According to CCSD(T)//ωB97X-D3(BJ), gas-phase silyl group transfer between TaF5 and SiHCl3 producing Ta(SiCl3)F4 and HF (remark: not checked against measurements; the saddle lies below the separated products; its basis overbinds saddles with such heavy atoms, so the barrier is probably too low) has a H(TS) − H(separated reactants) at 298 K on the singlet (S = 0) surface of 179.5 kJ/mol.
According to r²SCAN, an interstitial O2 molecule in amorphous Ga-Zn oxide (Ga:Zn = 2:1) (at a site beside a void where it rests at charge 0 as a triplet O2 molecule, with O bonded to Zn at 2.44 Å, and O bonded to no metal) (remark: a learned potential made the glass; not checked against measurements, and a related check on crystals missed; one site in one model) has a correlation energy U of 0.11 eV.
At the HSE06 level, interstitial O in amorphous In-Zn oxide (In:Zn = 1:2) (at a site where it rests at charge 0 as a peroxide ion, with O bonded to In at 2.18 Å, In at 2.23 Å, In at 2.32 Å, and O bonded to Zn at 2.02 Å, Zn at 2.05 Å, Zn at 2.27 Å, Fermi level at the conduction band minimum, against ½O2) (remark: a learned potential made the glass; not checked against measurements, and a related check on crystals missed; one site in one model) shows a formation energy of the defect in the -2 charge state of -0.36 eV.
According to r2SCAN+rVV10, free-standing 1T-HfS2 ML with O2 in place of one S atom (remark: the same atoms are lower as another defect; such values missed their lab check) has a transition level (+2/0) above Ev of -0.36 eV, a transition level (+2/0) below Ec of 1.99 eV and a (+2/0) transition level referenced to vacuum of -7.07 eV.
At the scalar-relativistic MP2 level, a free pair of neutral barium and lead atoms (lowest electronic state found, relative to the separate atoms) (remark: not checked against measurements; less sure, as one determinant describes the pair poorly) shows a two-body interaction energy at 0.7 Å separation of 1586.8 eV.
According to transition-state theory on rev-vdW-DF2//r2SCAN+rVV10, H2O adsorbed on a full inhibitor layer of aniline (bound by aniline + OH* → C6H6N* + H2O; 4.5 per nm²) on amorphous Al2O3 with 7.2 OH/nm² (1.11 nm² cell) (remark: r2SCAN+rVV10 missed its lab check on layers' densities and losses; one patch of a glass that a learned potential made; the slab has a lower form) has an Arrhenius E_des for intact molecular desorption at 250 °C of 0.76 eV, a log10 of the molecular desorption rate constant in s⁻¹ at 150 °C of 7.8, a log10 of the molecular desorption rate constant in s⁻¹ at 250 °C of 9.6, a log10 of the molecular desorption rate constant in s⁻¹ at 350 °C of 10.7 and a log10 of the molecular desorption rate constant in s⁻¹ at 450 °C of 11.6.
According to PBEsol, Fe_2/graphene (lowest form found, unreacted with the surface) (remark: the same calculation in r2SCAN+rVV10 missed its lab check) has a cluster binding energy per atom vs. separated adatoms on the surface (positive = bound) of 0.60 eV, a single-atom removal energy, referenced to an isolated adatom on the surface of 1.21 eV, a formation energy per metal atom (reference: bulk metal) of 3.60 eV and an average energy per atom needed to remove all atoms of the cluster from the surface to vacuum as free atoms of 2.05 eV.
According to scalar-relativistic r2SCAN, a free pair of neutral beryllium and germanium atoms (lowest electronic state found, the interaction energy over the bare nuclei's repulsion) (remark: not checked against measurements) has a Coulomb screening function at an internuclear distance of 0.8 Å of 0.0268, a Coulomb screening function at an internuclear distance of 0.9 Å of 0.0197, a Coulomb screening function at an internuclear distance of 1 Å of 0.0147, a Coulomb screening function at an internuclear distance of 1.1 Å of 0.0111, a Coulomb screening function at an internuclear distance of 1.2 Å of 0.00814 and a Coulomb screening function at an internuclear distance of 1.3 Å of 0.00577.
According to HSE06 on r2SCAN geometries, a Zn atom (with a share of the trapped electrons; neighbours O at 2.01, 2.03 and 2.05 Å; nearest metal In at 2.70 Å; 3.5 Å from the defect) at interstitial H (charge -1; as a hydroxyl; nearest metals Ga at 2.3 Å, Ga at 2.4 Å, Ga at 2.5 Å, In at 2.5 Å and In at 2.8 Å) in amorphous In-Ga-Zn oxide (In:Ga:Zn = 2:3:1) (remark: such values missed their lab check; a learned potential made the glass; it may ionize in a larger cell; metals trap two of the electrons, and in HSE06 such forms are almost never as stable as charge +1) has a ⁶⁷Zn quadrupolar coupling constant C_Q of 13.2 MHz and an asymmetry parameter η of the electric field gradient tensor of 0.15.
According to transition-state theory on r2SCAN+rVV10, the reaction Hf(NMe2)4 → C8H23HfN4* + H* (by C-H scission; Hf(NMe2)4 = tetrakis(dimethylamido)hafnium) at a full inhibitor layer of butylamine (bound by BuNH2 → C4H10N* + ½ H2; 2.5 per nm²), less one molecule per cell, on clean (0001) surface of ruthenium (1.57 nm² cell, gas at 10 Pa) (remark: not checked against measurements; with estimated vibrations) has an Arrhenius activation energy of the surface reaction starting from the adsorbed state at 250 °C of 0.38 eV, a log10 of the pre-exponential factor for the reaction from the adsorbed state in s⁻¹ at 250 °C of 13.1, a common logarithm of the forward reaction rate coefficient (per second, from the adsorbed state) at 250 °C of 9.4, a lg(k_rev/s⁻¹), T = 250 °C of 3.1 and a log10 of the probability of reaction per gas-surface collision at 250 °C of 0.0.
At the binary-encounter-Bethe (BEB) theory on Hartree-Fock orbitals with an ωB97M-V threshold level, gaseous SbOBr (name: bromooxoantimony) (remark: not checked against measurements) shows a σ_ion (total, electron impact, 100 eV) of 8.83 Å², a σ_ion (total, electron impact, 200 eV) of 6.83 Å², a σ_ion (total, electron impact, 500 eV) of 3.93 Å² and a σ_ion (total, electron impact, 1000 eV) of 2.36 Å².
According to r²SCAN, Ir in Fm-3m (in biaxial tension in (111), equal strains in the plane, free along its normal) has a lowest normal-mode frequency of a small supercell at biaxial strain ε = 4% (centre-of-mass translations omitted, negative for an unstable mode) of 2.31 THz and a lowest normal-mode frequency of a small supercell at biaxial strain ε = 6% (centre-of-mass translations omitted, negative for an unstable mode) of 1.29 THz.
According to a collision-limit estimate on ωB97M(2)//PBE0-D3(BJ), the gas-phase reaction CuCl(NMe3) → CuCl + NMe3 (remark: not checked against measurements) has a log10 of an upper bound on the high-pressure rate constant in s⁻¹ at 200 °C of -4.6, a log10 of an upper bound on the high-pressure rate constant in s⁻¹ at 300 °C of -0.7 and a log10 of an upper bound on the high-pressure rate constant in s⁻¹ at 400 °C of 2.0.
At the PBEsol (partly with r2SCAN force constants) + T-matrix and Boltzmann transport level, Cr incorporated on the Al sublattice in AlN (aluminum nitride) (charge +1, 2 unpaired electrons, no free-carrier scattering, 1e20 defects/cm³, averaged over directions) (remark: the same calculation in r2SCAN missed its lab check on dopants that give free carriers; leaves out scattering by the defect's spin or reorientation) shows a LTC at 300 K with the defect modelled solely by its mass difference ΔM of 221 W/mK.
According to r2SCAN+rVV10, polar orthorhombic (Pca21) HfO2 with Al on 6.25% of the cation sites and compensating vacancies on 1.56% of the O sites ((111) film at -2% biaxial strain, one quasi-random Hf30Al2O63 cell, uniform polarization reversal with the polar and spacer layers swapping roles) (remark: the polar phase is strongly distorted) has a mean anion shift relative to the cation sublattice of 0.404 Å and a path-averaged effective charge of an anion of -1.95 e.
According to r²SCAN, a Ga atom (bonded to 4 O; 3.59 Å from the defect) at an O vacancy (charge 0; the missing O was bonded to 3 In and 1 Zn; nearest metals Zn at 1.6 Å, In at 1.6 Å, In at 2.3 Å, In at 2.5 Å and Ga at 3.6 Å) in non-crystalline InGaZnO4 (remark: not checked against measurements; a learned potential made the glass; with the core hole its sign may differ) has an initial-state Ga 1s binding energy relative to the average for gallium in the defect-free film of -0.05 eV and a ΔEB(Ga 1s, initial state) with respect to the same site in the defect-free cell of 0.05 eV.
According to one-shot HSE06 on r2SCAN+rVV10 orbitals and geometries, an unsupported 6-cation-layer ZrO2 (100) slab cleaved from the centrosymmetric orthorhombic Pbcn phase (indexed on a 5.0 × 5.6 × 5.2 Å cell, at +3% biaxial strain, bare) (remark: not checked against measurements; the Pbcn crystal isn't quite a minimum; the k-mesh can miss a band edge) has a mean electron affinity χ of the two faces, referenced to the bulk conduction band minimum of 2.56 eV.
According to transition-state theory on r2SCAN+rVV10, the reaction O-Sn(NMe2)3* + H2O → O-Sn(NMe2)2(OH)* + HNMe2 (co-reactant's ligand exchange; following O-H* + Sn(NMe2)4 → O-Sn(NMe2)3* + HNMe2; the grafted Sn is bonded to one O and one OH of the surface) on hydroxylated rutile SnO2(110) with 4.7 terminal OH and 4.7 bridging OH per nm² (1.29 nm² cell) (remark: this method missed its lab check on barriers; a barrierless path may exist; a lower path may exist; sensitive to the slab's thickness) has a log10 r (r in s⁻¹ per free site), from the gas phase at 1 Torr and 100 °C of 0.9, a log10 r (r in s⁻¹ per free site), from the gas phase at 1 Torr and 200 °C of 1.1, a log10 r (r in s⁻¹ per free site), from the gas phase at 1 Torr and 300 °C of 1.2, a log10 r (r in s⁻¹ per free site), from the gas phase at 1 Torr and 400 °C of 1.4, a log10(k/s⁻¹) from the adsorbed state at 100 °C of 2.4 and a log10(k/s⁻¹) from the adsorbed state at 200 °C of 4.7.
At the transition-state theory on optB88-vdW//r2SCAN+rVV10 level, the reaction Hf(NEtMe)4 → Hf(NEtMe)3* + NEtMe* (Hf(NEtMe)4 = tetrakis(ethylmethylamido)hafnium) at a full inhibitor layer of butylphosphonic acid (bound by BuPO3H2 → PC4H10O3* + ½ H2; 5.4 per nm²), less one molecule per cell, on clean (110) surface of tungsten (1.48 nm² cell, gas at 10 Pa) (remark: not checked against measurements; a surface atom is drawn up, over an unknown barrier; from a constrained structure, not a true saddle; its electronic state is in doubt; the final products' energy is unknown; the inhibitors move aside, over an unknown barrier; the reference layer relaxed to a lower form; with estimated vibrations) shows a log10 of the net rate per site in s⁻¹ at 150 °C, ignoring competing reactions of -134.3, a log10 of the net rate per site in s⁻¹ at 250 °C, ignoring competing reactions of -110.0 and a log10 of the net rate per site in s⁻¹ at 350 °C, ignoring competing reactions of -93.5.
According to ωB97M-V//ωB97X-D3(BJ), gaseous CuCp(C2H4) (name: (cyclopentadienyl)(ethylene)copper) (remark: not checked against measurements; the ion is at best metastable; a dipole-bound anion wouldn't show in this basis) has an adiabatic EA with rearrangement of the anion of -0.20 eV.
According to HSE06 on r2SCAN geometries, an O atom (bonded to 2 In and 1 Ga at 1.87 to 2.23 Å) in amorphous In-Ga-Zn oxide (In:Ga:Zn = 5:1:6) (defect-free, quenched sample 4) (remark: such values missed their lab check; a learned potential made the glass) has an electric quadrupole coupling constant C_Q of the O-17 nucleus of 5.34 MHz.
According to rev-vdW-DF2, the band of the Si-Si stretch of SiH2 bonded to Si (one mode per cell) at the reacting site after the step Si2H6(g) → Si2H5* + H* (at the two atoms of one dimer (bare Si and bare Si)) on clean Si0.75Ge0.25(001)-2×1 (2.4 nm² cell) (remark: not checked against measurements; the product may have lower forms) has an infrared band strength per cell for out-of-plane polarisation of 1.1 km/mol.
According to HSE06 (relaxed in HSE06), a substitutional nitrogen impurity (N_O) in amorphous In-Ga-Zn-O of composition In:Ga:Zn = 1:1:4 (at an O site originally bonded to Zn at 1.87 Å, Zn at 1.92 Å, Zn at 1.93 Å, In at 2.24 Å) (remark: a learned potential made the glass; not checked against measurements, and a related check on crystals missed; one site in one model) has a reaction energy for filling the oxygen vacancy with ½N2 (charge state 0 → -1, Fermi level at the CBM, negative if favorable) of 1.11 eV and a reaction energy for filling the oxygen vacancy with ½N2 (charge state +2 → -1, Fermi level at the CBM, negative if favorable) of 0.06 eV.
At the LAK on r2SCAN geometries level, a Ga atom (bonded to 4 O at 1.83 to 1.89 Å) in a-InGaZnO (In:Ga:Zn = 1:3:6) (defect-free, quenched sample 2) (remark: such values missed their lab check; a learned potential made the glass) shows a gallium-71 quadrupolar coupling C_Q of 12.5 MHz.
At the HSE06 level, Pd on Pt's site beside a vacancy of Se in free-standing monolayer 1T-PtSe2 (remark: such sites, shapes and spins missed their lab check) shows a total spin magnetisation (q = +1) of 1 μB, a nearest-neighbor distance of the Pd atom (to Se) in the +1 charge state of 2.48 Å, a Bader partial charge on the Pd atom, cell charge +1 of 0.20 e, a nearest-neighbor distance of the Pd atom (to Se) in the 0 charge state of 2.46 Å, a Bader partial charge on the Pd atom, cell charge 0 of 0.21 e and a total spin magnetisation (q = -1) of 1 μB.
According to LDA, perovskite CaTiO3 with 1 Mg for Ti and 1 O vacancy in 8 formula units (lowest arrangement found, stress-free, space group P1, pseudocubic axes a ≤ b ≤ c, single domain at 0 K and fixed strain) (remark: the same calculation in r2SCAN+rVV10 missed its lab check; the cell is polar, so this may be a frozen ferroelectric's response; r2SCAN+rVV10 overestimates undoped CaTiO3's permittivity) has an average total (electronic + ionic) dielectric constant of 102, an εs along a of 77.0, a static εr along b of 110 and a static k value in the c direction of 120.
At the r²SCAN level, C on S's site next to C on S's site in 2H-WS2 in P63/mmc (2H polytype, at the measured lattice, charge 0, atom: W with 2 C at 2.03 Å and 4 S at 2.40 Å, 2.0 Å from the defect) shows a net Bader charge on W in the ground state of 1.55 e and a defect-induced change in the Bader charge on tungsten of 0.17 e.
At the r2SCAN-D4//ωB97X-D3(BJ) level, the gas-phase ion-pair formation e⁻ + TaHF → TaH⁺ + F⁻ + e⁻ (remark: not checked against measurements; a ground state's spin is unsure) shows a thermochemical onset at 0 K of 10.44 eV.
According to r²SCAN, interstitial Mo (Mo_i) diffusion in Ti5Si3 (titanium silicide) in P6_3/mcm has a magnetic moment of Mo in the lowest-energy state of 0.0 μB, a relaxation volume Ω_rel of the lowest-energy state of 17.2 Å3, a minimum Mo-Ti distance in the ground state of 2.58 Å and a minimum Mo-Si distance in the ground state of 2.79 Å.
At the LC-ωPBE-D3(BJ)/SMD//B3LYP-D4 with no outer waters and a literature proton hydration energy level, the aqueous equilibrium [In(C2H6O7P2)(OH)(H2O)3] ⇌ [In(C2H5O7P2)(OH)(H2O)3]⁻ + H⁺ (ligand, in any protonation state: 1-hydroxyethane-1,1-diphosphonate) (remark: the same calculation in ωB97M-V/SMD missed its lab check; the method's mean absolute error on like measurements is 4.1 log units) shows an acid ionization constant (pK_a) at 25 °C of 3.3.
At the TASK level, B2 RuAl in Pm-3m (remark: not checked against measurements) shows a resistivity–mean free path product, constant-λ approximation of 5.55 ×10⁻¹⁶ Ω m².
According to r2SCAN+rVV10, Au adatom on free-standing single-layer 1H-MoS2 with a 21.8° tilt boundary of 5- and 7-fold rings containing S-S bonds (where it lands) has an atoms-in-molecules (AIM) charge on Au of 0.20 e and a nearest-neighbor Au–S distance of 2.22 Å.